Simulation summary

1. Hf$_{2}$ZrC$_{3}$(110) surface (#139), 6.9 Å film: DFT-LDA work function 3.92 eV
2. α-Mg$_{2}$C$_{3}$(100) surface, 10.5 Å film: r2SCAN meta-GGA surface energy 1.52 J/m2
3. In$_{2}$Al$_{2}$NAs$_{3}$ (#38), cadmium dopant on an indium site (CdIn) (next to 2 As and 2 N), 12.5% Cd: r2SCAN+D4 density of states within about 0.4 eV of the Fermi level 0.234 states/eV per atom
4. LaYGeSe (R3m): DFT-LDA density of states within about 0.2 eV of the Fermi level 0.259 states/eV per atom, mean Fermi velocity 3.911 10⁵ m/s
5. Co$_{3}$Zn(11$\bar{2}$0) surface (#187), 6.3 Å film: HSE12s (remark: doubtful: the cells may be in different spin or electronic states, so their differences needn't come from the stated change) net magnetic moment 1.52 μB/atom
6. Ca$_{2}$PtPd(110) surface (#225), 4.9 Å film: GGA-PBEsol work function 3.00 eV
7. Mg$_{5}$YPt (#63), cadmium dopant on a magnesium site (CdMg) (10-fold site), 1 in 30: DFT-LDA density of states within about 0.4 eV of the Fermi level 0.486 states/eV per atom
8. Ca$_{6}$Pt$_{5}$Ag(010) surface (#65), 14.6 Å film: GGA-PBEsol surface energy 0.84 J/m2
9. BaSn2O3 (C2): HSE06 hybrid DFT calculated widest gap near the Fermi level 2.427 eV, calculated gap between filled and empty levels 2.427 eV
10. TiB (Pnma), Br substituting for B, 1 in 16: r2SCAN+SOC (remark: doubtful: it includes the strain energy of another functional's geometry) substitution energy 3.73 eV
11. Hf2NiGeSi (C2/m): r2SCAN meta-GGA volume 15.8 Å³/atom
12. CaYPt$_{2}$(110) surface (#123), 7.3 Å film: vdW-DF-C09 (remark: doubtful: it includes the strain energy of another functional's geometry) surface energy 1.38 J/m2
13. δ′-Ti2N (I41/amd), Rh substituting for Ti, 1 in 20: r2SCAN+D3(BJ)-ATM substitution energy 2.25 eV
14. Ca$_{3}$Zn$_{2}$Ge$_{4}$(010) surface (#12), 6.3 Å film: r2SCAN meta-GGA density of states within about 0.2 eV of the Fermi level 0.481 states/eV per atom
15. PdTe$_{2}$ (#164), sulfur dopant on a tellurium site (STe), 1 in 36: HISS density of states within about 0.4 eV of the Fermi level 0.367 states/eV per atom
16. IrTe5, (010) film, about 8 Å thick, with Se for the outermost Te: GGA-PBEsol work function 5.03 eV